Computed values

| compound | space group | case | method | remark | substitution energy [eV] |
|---|---|---|---|---|---|
| SiO2 | P1 | Ga replacing Si (Ga_{Si}) (site 1 of 4), 1 in every 8 substituted | r2SCAN | doubtful: it includes the strain energy of another functional's geometry | 6.0 |
| Sc2Sr2CAs2 | P-6m2 | Ge replacing C (Ge_{C}), 1 in every 4 substituted | r2SCAN | - | -1.7 |
| CdHg4Se4Te | Imm2 | Sb substituting for Hg (site 4 of 4), 1 in 12 | PBE | - | 1.1 |
| rhombohedral Sb | R-3m | Si substitutional (Si_{Sb}), 1 in every 32 substituted | SevenNet-l3i5 (machine-learned potential) | - | 0.9 |
| Ge3Si3N8 | P31c | Al replacing Ge (Al_{Ge}), 1 in every 6 substituted | PBEsol | - | -0.7 |
| Al6CuAg | Pmmm | Zn replacing Cu (Zn_{Cu}), 1 in every 4 substituted | PBE | - | 0.3 |
| RbCs3F4 | Pm-3m | Ag replacing Rb (Ag_{Rb}), 1 in every 4 substituted | optB88-vdW | doubtful: it includes the strain energy of another functional's geometry | 4.3 |
| Cd3Hg3S2Se4 | P3m1 | Br substituting for Se (site 2 of 4), 1 in 12 | PBEsol | doubtful: it includes the strain energy of another functional's geometry | -0.1 |